Calculated properties

With DFT-r2SCAN, we obtain for RaSiO3 (Pnma) a ΔHf of -3.17 eV atom⁻¹.
Calculations on NaSrHgBi (P4/nmm) with r2SCAN's bands fitted to HSE06's (with spin-orbit coupling) yield an Eg of the adopted band structure in HSE06 with spin-orbit interaction of 0.37 eV.
With DFT-PBEsol, we obtain for the (001) facet of La2Nb12W3O37 (C2/m) a work function φ of 3.14 eV.
With r2SCAN+U, we obtain for TiVO3 (R3c) a calculated offset of the absorption edge above Eg of 0.33 eV, a Δn at 589 nm of 0.230 and a refractive index at 589 nm of 1.73.
Calculations on Co9S8 (Fm-3m) with r2SCAN+rVV10 yield a ΔHf of -0.45 eV atom⁻¹. As measured, Co9S8 (Fm-3m) has a formation enthalpy of -192 kcal/mol (298 K).
Calculations on ScZrN2 (R-3m) with DFT-PBEsol yield a room-temperature resistivity of 11.5 uOhm cm.
Calculations on the (211) facet of SmNiB4 (Pbam) (nonmagnetic calculation) with DFT-r2SCAN yield a work function φ of 3.66 eV.
Calculations on W3S4 (R-3) with DFT-r2SCAN yield a bulk elastic modulus of 75 GPa.
With DFT-r2SCAN, we obtain for Ni3ZnAl2 (P-3m1) a volume per atom of 11.7 Å³ per atom.
Calculations on Cs3NaRe2N6 (Cc) with DFT-r2SCAN yield a ΔHf of -0.43 eV atom⁻¹.
Calculations on MgIn2GeAsP3 (Cm) with DFT-HSE06 yield a volume per atom of 24.5 Å³ per atom.
With DFT-r2SCAN, we obtain for the (111) facet of BC8 Si a surface formation energy of 1.28 J/m². Experiment gives Si (Fd-3m) a surface energy of 1.23 J/m² ((111) face, near liquid nitrogen temperature).